Computed values

## NaMoO₂ (P1̄), temperature: 900, bands: hse06, carriers: electrons, doping: 19
strained cells' levels (r2SCAN, without spin-orbit coupling) results
electrons' deformation potential: 1.3 eV

## SnGeTe₂ (R3m)
strained cells' levels (r2SCAN, without spin-orbit coupling) results
electrons' deformation potential: 2.5 eV

## Cu₂AgSnP₇ (P2₁/m), temperature: 600, bands: hse06, carriers: electrons, doping: 19
strained cells' levels (r2SCAN, without spin-orbit coupling) results
electrons' deformation potential: 2.3 eV

## Cu₂MgGeTe₄ (I4̄2m), temperature: 600, bands: hse06, carriers: electrons, doping: 19
strained cells' levels (r2SCAN, without spin-orbit coupling) results
electrons' deformation potential: 3.4 eV